Computed values

Q: What does r2SCAN meta-GGA give for VBe<sub>16</sub>Sn<sub>7</sub>Ge<sub>8</sub>As<sub>32</sub> (P-4)?
A: The magnetic moment is 0.00 μB/atom.